Computed values

| Compound | Case | Functional | Remark | Result |
|---|---|---|---|---|
| CsCl-structured RuSi(110) on both sides of 6.7 Cl atoms per square nanometre | bottom-to-top order, close-packed directions parallel | RPBE | the same calculation in r2SCAN missed its lab check; an idealized interface; the parted faces rebuild; a small or negative work is unsure | work of separation at the weakest cut 0.09 J m-2 |
| Σ29(730) symmetric tilt grain boundary about the [001] axis in fcc Rh | - | DFT-PBEsol | not checked against measurements | W_sep 4.29 J m-2 |
| (21-33) twin boundary in A3 Ti | - | DFT-PBEsol | not checked against measurements; a lower structure may exist; may depend on the cell's size; the boundary is a wide layer | W_sep 3.86 J m-2 |
| fcc Al(111) junction with an F areal density of 8 × 10¹⁸ m⁻² between the two Al leads | bottom-up stacking order, aligned close-packed rows, the two electrodes twinned with respect to each other | RPBE | the same calculation in r2SCAN missed its lab check; an idealized interface; the parted faces rebuild; a small or negative work is unsure | work of separation at the weakest cut 0.10 J m-2 |
| Σ = 33 (441) symmetric tilt boundary about the [1-10] axis in fcc Cu | - | DFT-PBEsol | not checked against measurements; a lower structure may exist; may depend on the cell's size | W_sep 2.99 J m-2 |
| the Σ11 (332)[1-10] symmetric tilt grain boundary in rock-salt TiC | - | DFT-r2SCAN | not checked against measurements | W_sep 5.40 J m-2 |
| (413) TB in β-Sn | - | RPBE | not checked against measurements; a lower structure may exist; the work of separation may be too high; may depend on the cell's size | W_sep 0.49 J m-2 |
| FCC Ir grain boundary (Σ17, symmetric tilt, rotation axis [1-10], boundary plane (334)) | - | RPBE | not checked against measurements | W_sep 3.29 J m-2 |
| (41-51) twin boundary in A3 Ru | - | RPBE | not checked against measurements | W_sep 3.87 J m-2 |
| the Σ51 (117)[1-10] symmetric tilt grain boundary in diamond-cubic C | - | DFT-HSE06 | not checked against measurements; a lower structure may exist; may not be converged | W_sep 7.38 J m-2 |
| Σ3 (110) twist grain boundary in rock-salt TaC | - | DFT-r2SCAN | not checked against measurements | W_sep 3.56 J m-2 |
| the Σ11 (113)[1-10] symmetric tilt grain boundary in fluorite NiSi2 | - | RPBE | not checked against measurements | W_sep 1.62 J m-2 |
| Fe grain boundary (bcc, Σ17, symmetric tilt, plane (334), axis [1-10]) | - | DFT-PBEsol | not checked against measurements; the boundary has opposed moments; the cleaved cell has opposed moments | W_sep 4.71 J m-2 |
| MoSi2(110)/Cl/MoSi2(110) contact (C11b leads, 2.8 Cl atoms/nm²) | bottom-to-top order, close-packed directions parallel | DFT-PBEsol | the same calculation in r2SCAN missed its lab check; an idealized interface; the parted faces rebuild | work of separation at the weakest cut 3.00 J m-2 |
| symmetric Σ13 [-111] tilt boundary on (431) planes in CsCl-type RuAl | - | RPBE | not checked against measurements | W_sep 3.11 J m-2 |
| twin boundary on (20-25) in WC-type TaN | - | RPBE | not checked against measurements | W_sep 3.88 J m-2 |